| formula | space group | functional | result |
|---|---|---|---|
| Li4MnCr3(PO4)4 | Pm | r2SCAN+U | number of electrons in occupied 2p states per O atom 5.1; normalized first moment of the occupied O 2p projected density of states about the VBM -5.88 eV |
| Ti₂IrPdCu₂In₂ | #115 | r2SCAN | number of electrons in occupied 3d states per Ti atom 2.9; occupied Ti 3d band center relative to the Fermi level -2.03 eV; number of electrons in occupied 5d states per Ir atom 8.1; occupied Ir 5d band center relative to the Fermi level -3.05 eV; number of electrons in occupied 4d states per Pd atom 9.3; occupied Pd 4d band center relative to the Fermi level -3.68 eV |
| manganese palladium sulfide Mn₅PdS₈ | #216 | r2SCAN | number of electrons in occupied 3d states per Mn atom 5.3; occupied Mn 3d band center relative to the Fermi level -3.45 eV; number of electrons in occupied 4d states per Pd atom 9.0; occupied Pd 4d band center relative to the Fermi level -2.84 eV; number of electrons in occupied 3p states per S atom 4.8; occupied S 3p band center relative to the Fermi level -3.84 eV |
| cobalt palladium telluride CoPd₂Te₄ | #12 | r2SCAN | number of electrons in occupied 5p states per Te atom 4.2; occupied Te 5p band center relative to the Fermi level -3.76 eV |
| VO(AsO₄) | #33 | r2SCAN | number of electrons in occupied 3d states per V atom 2.9; normalized first moment of the occupied V 3d projected density of states about the VBM -3.73 eV; number of electrons in occupied 4s states per As atom 0.5; normalized first moment of the occupied As 4s projected density of states about the VBM -8.62 eV; number of electrons in occupied 4p states per As atom 1.1; normalized first moment of the occupied As 4p projected density of states about the VBM -4.65 eV |
| ScIr3Ge7 | R-3c | r2SCAN | number of electrons in occupied 3d states per Sc atom 1.7; occupied Sc 3d band center relative to the Fermi level -3.26 eV; number of electrons in occupied 5d states per Ir atom 8.0; occupied Ir 5d band center relative to the Fermi level -4.20 eV; number of electrons in occupied 4s states per Ge atom 1.4; occupied Ge 4s band center relative to the Fermi level -9.57 eV |
| potassium niobium iodide KNbI₆ | #216 | r2SCAN+rVV10 | number of electrons in occupied 3p states per K atom 6.0; normalized first moment of the occupied K 3p projected density of states about the VBM -13.76 eV; number of electrons in occupied 4d states per Nb atom 3.9; number of electrons in occupied 5p states per I atom 5.2; normalized first moment of the occupied I 5p projected density of states about the VBM -1.82 eV |
| cesium rubidium barium iodide Cs₃Rb₃BaI₈ | #166 | r2SCAN+rVV10 | number of electrons in occupied 5p states per I atom 5.8; normalized first moment of the occupied I 5p projected density of states about the VBM -0.43 eV |
| barium platinum oxide Ba₂Pt₇O₁₈ | #2 | r2SCAN | number of electrons in occupied 5p states per Ba atom 5.9; normalized first moment of the occupied Ba 5p projected density of states about the VBM -10.80 eV; number of electrons in occupied 5d states per Pt atom 7.5; normalized first moment of the occupied Pt 5d projected density of states about the VBM -4.41 eV; number of electrons in occupied 2p states per O atom 4.9; normalized first moment of the occupied O 2p projected density of states about the VBM -3.85 eV |
| calcium scandium gold silicide CaScAu₂Si₂ | #187 | r2SCAN | number of electrons in occupied 3d states per Sc atom 2.0; occupied Sc 3d band center relative to the Fermi level -2.72 eV; number of electrons in occupied 5d states per Au atom 9.6; occupied Au 5d band center relative to the Fermi level -5.66 eV; number of electrons in occupied 3p states per Si atom 3.3; occupied Si 3p band center relative to the Fermi level -3.67 eV |
| thallium cerium fluoride TlCeF₅ | #71 | r2SCAN | number of electrons in occupied 6s states per Tl atom 1.9; normalized first moment of the occupied Tl 6s projected density of states about the VBM -1.45 eV; number of electrons in occupied 6p states per Tl atom 0.3; normalized first moment of the occupied Tl 6p projected density of states about the VBM -2.86 eV; number of electrons in occupied 5d states per Ce atom 1.2; normalized first moment of the occupied Ce 5d projected density of states about the VBM -3.39 eV |
| intermetallic Zr₄TiZn₇ | #2 | r2SCAN | number of electrons in occupied 4d states per Zr atom 3.5; occupied Zr 4d band center relative to the Fermi level -1.45 eV; number of electrons in occupied 3d states per Ti atom 3.0; occupied Ti 3d band center relative to the Fermi level -1.07 eV; number of electrons in occupied 3d states per Zn atom 9.9; occupied Zn 3d band center relative to the Fermi level -7.29 eV |
| calcium aluminum antimonide Ca₆Al₂Sb | #71 | r2SCAN | number of electrons in occupied 3p states per Al atom 3.3; occupied Al 3p band center relative to the Fermi level -1.36 eV; number of electrons in occupied 5s states per Sb atom 1.8; occupied Sb 5s band center relative to the Fermi level -9.35 eV; number of electrons in occupied 5p states per Sb atom 4.8; occupied Sb 5p band center relative to the Fermi level -2.49 eV |
| Cs2U3OsO12 | R-3m | r2SCAN | number of electrons in occupied 5p states per Cs atom 5.9; occupied Cs 5p band center relative to the Fermi level -8.48 eV; number of electrons in occupied 6d states per U atom 1.6; occupied U 6d band center relative to the Fermi level -4.91 eV; number of electrons in occupied 5f states per U atom 2.5; occupied U 5f band center relative to the Fermi level -3.21 eV |
| Ba2PdNbO6 | Fm-3m | r2SCAN | number of electrons in occupied 2p states per O atom 5.0; occupied O 2p band center relative to the Fermi level -3.57 eV |
| barium copper oxide Ba₁₀Cu₅O₁₇ | #2 | r2SCAN | number of electrons in occupied 5p states per Ba atom 5.8; occupied Ba 5p band center relative to the Fermi level -11.43 eV; number of electrons in occupied 3d states per Cu atom 9.1; occupied Cu 3d band center relative to the Fermi level -3.24 eV; number of electrons in occupied 2p states per O atom 5.2; occupied O 2p band center relative to the Fermi level -2.33 eV |
| MgSnMoO6 | P42nm | r2SCAN | number of electrons in occupied 2p states per O atom 5.0; normalized first moment of the occupied O 2p projected density of states about the VBM -2.66 eV |
| Ti₅B₂As | #140 | r2SCAN | number of electrons in occupied 4p states per As atom 3.9; occupied As 4p band center relative to the Fermi level -4.24 eV |
| intermetallic AgZn₆Ga | #148 | r2SCAN | number of electrons in occupied 4d states per Ag atom 9.8; occupied Ag 4d band center relative to the Fermi level -5.71 eV; number of electrons in occupied 3d states per Zn atom 10; occupied Zn 3d band center relative to the Fermi level -8.09 eV; number of electrons in occupied 4s states per Ga atom 1.7; occupied Ga 4s band center relative to the Fermi level -6.89 eV |
| K₂Na₂Nd₄Nb₂O₁₃ | #15 | r2SCAN | number of electrons in occupied 2p states per O atom 4.9; normalized first moment of the occupied O 2p projected density of states about the VBM -1.69 eV |
| C₂₈H₂₀Cl₆N₄ | #2 | r2SCAN+rVV10 | number of electrons in occupied 2p states per C atom 2.7; normalized first moment of the occupied C 2p projected density of states about the VBM -5.30 eV; number of electrons in occupied 1s states per H atom 0.7; normalized first moment of the occupied H 1s projected density of states about the VBM -6.31 eV; number of electrons in occupied 2p states per N atom 3.5; normalized first moment of the occupied N 2p projected density of states about the VBM -3.79 eV |
| intermetallic Co₅Ni₄Rh | #1 | r2SCAN | number of electrons in occupied 3d states per Co atom 7.7; occupied Co 3d band center relative to the Fermi level -2.92 eV; number of electrons in occupied 3d states per Ni atom 8.8; occupied Ni 3d band center relative to the Fermi level -2.34 eV; number of electrons in occupied 4d states per Rh atom 8.4; occupied Rh 4d band center relative to the Fermi level -3.34 eV |
| intermetallic VRuRhGa | #216 | r2SCAN | number of electrons in occupied 3d states per V atom 3.7; occupied V 3d band center relative to the Fermi level -2.57 eV; number of electrons in occupied 4d states per Ru atom 7.4; occupied Ru 4d band center relative to the Fermi level -3.07 eV; number of electrons in occupied 4d states per Rh atom 8.3; occupied Rh 4d band center relative to the Fermi level -3.65 eV |
| cesium calcium fluoride Cs₃Ca₄F₁₂ | #229 | r2SCAN | number of electrons in occupied 5p states per Cs atom 5.9; occupied Cs 5p band center relative to the Fermi level -4.12 eV; number of electrons in occupied 2p states per F atom 5.8; occupied F 2p band center relative to the Fermi level -0.68 eV |